When GaCoRhMn (F-43m) is calculated with DFT (PBEsol), the lowest optical phonon at the zone centre (negative if imaginary) is 206.8 cm⁻¹.
When Sn2InAu (R3m) is calculated with PET-OMAD-S (machine-learned potential) (remark: doubtful: it relaxed to a cell whose proportions differ from the given one's by over 8%), the volume is 25.5 Å³ per atom.
When a N_{i}^0 center in Ti6N5 (C2/m) (nitrogen-rich, 33 atoms/cell) is calculated with DFT (LDA) (remark: doubtful: it includes the strain energy of another functional's geometry), the defect formation energy is -3.53 eV.
We ran optPBE-vdW on a S_{Se} center in SnCu2MgSe4 (P-42m) (substitution level 1/16) (remark: doubtful: the average over energy may be far from the value at the Fermi level itself, and can even change the other way) and found that its density of states within about 0.4 eV of the Fermi level is 0.231 states/eV per atom.
We ran r²SCAN+rVV10 on Ti2FeO5 (P-1) and found that its largest spin moment on one atom is 3.602 μB.
When NaScAsPO7 (P1) is calculated with BEEF-vdW, the mean electron mass is 0.84 electron masses.
We ran r²SCAN+SOC on a V_{N}^0 center (next to 1 Y and 5 Zr) in Zr3YN4 (Cmmm) (32-atom host supercell) and found that its density of states within about 0.4 eV of the Fermi level is 0.280 states/eV per atom.
When a V_{Rb}^0 center in KRb2At3 (P-3m1) (24-atom host supercell) is calculated with DFT (PBEsol) (remark: doubtful: the moment doesn't fit the electron count, so bands are partly filled on this k-mesh), the net spin moment of the cell is 0.677 μB and the largest spin moment on one atom is 0.085 μB.
We ran hybrid DFT (HSE06) on a v_{V}^0 center (site 1 of 4) in V8Ta3Ti (P3m1) (36-atom cell, μi = μi(pure element)) (remark: doubtful: it includes the strain energy of another functional's geometry) and found that its defect formation energy is 2.85 eV.
We ran HISS on the (11-20) surface of LiNbO3-type MgTiO3 (R3c) (7.6 Å film) and found that its calculated smallest direct gap is 5.625 eV. In experiments on bulk MgTiO3 (R-3), the band gap is 3.7 eV (298 K).
When a two-dimensional structure of InGeTe3 (R-3) (1L) is calculated with HSE06+D3, the calculated band gap is 1.61 eV.
We ran DFT (PBEsol) on HgCd4STe4 (R3m) and found that its bulk modulus is 44 GPa.
When Cr7Nb6 (R-3m) is calculated with hybrid DFT (HSE06), the density of states within about 0.4 eV of the Fermi level is 0.653 states/eV per atom.
When Rb3HCl2 (P-3m1) is calculated with DFT (PBEsol) (remark: doubtful), the hole mass (harmonic mean over directions) is 6.517 m_e.
When a (10-10)-oriented surface of Zr8NO2 (P-3m1) (thickness t = 11.7 Å) is calculated with r²SCAN+D3(BJ), the surface energy is 1.86 J/m².
When a V_{Mn}^0 center in brownmillerite GaMnSr2O5 (36-atom cell, μi = μi(pure element)) is calculated with DFT (r2SCAN), the defect formation energy is 5.30 eV.
We ran HISS on a (11-20)-oriented surface of CoAs2O6 (P-31m) (thickness t = 4.8 Å) (remark: not the ground state) and found that its net moment is 0.33 μB per atom.
We ran SevenNet-0 (machine-learned potential) on Si6CSn2Ge3 (C2) and found that its transverse speed of sound in a polycrystal is 2.421 km/s and its elastic Debye temperature is 294.3 K.
When a (11-20)-oriented surface of Cu2AgPt (R-3m) (thickness t = 5.4 Å) is calculated with BEEF-vdW (remark: doubtful: it includes the strain energy of another functional's geometry), the surface energy is 1.36 J/m².
We ran r²SCAN+SOC on a (10-10)-oriented surface of Al3ZnCa3Ge2 (P-62m) (thickness t = 6.0 Å) and found that its density of states within about 0.2 eV of the Fermi level is 0.824 states/eV per atom.
When a (001)-oriented surface of Cu4Y (I4/mmm) (thickness t = 4.4 Å) is calculated with HISS (remark: doubtful: it includes the strain energy of another functional's geometry), the surface energy is 1.17 J/m².
We ran DFT (LDA) on a neutral Sc-on-Zr antisite in MgScZr (P4/nmm) (24-atom cell) and found that its density of states within about 0.4 eV of the Fermi level is 1.025 states/eV per atom.
When NpNa4O5 (I4/m) is calculated with DD-RSH-CAM (remark: doubtful), the calculated widest gap near the Fermi level is 6.156 eV.
When a (110)-oriented surface of Al3Cu2CoZrHf2 (Amm2) (thickness t = 3.7 Å) is calculated with hybrid DFT (HSE06), the ionization potential is 3.97 eV.